crystal & case & method & remark & log10 of the forward rate constant in s⁻¹ (200 °C) & log10 of the forward rate constant in s⁻¹ (300 °C) & log10 of the forward rate constant in s⁻¹ (400 °C) \\
\hline
dissociation of adsorbed (CH3)2NNH2 into adsorbed CH3N(CH2)NH2 and H on Rh(111) at an EtCp precoverage of 1.9 nm⁻² & 1.57 nm² cell & harmonic transition-state theory on RPBE//rev-vdW-DF2 & may be too fast, as any rise to the separated fragments isn't counted & 3.1 & 4.9 & 6.1 \\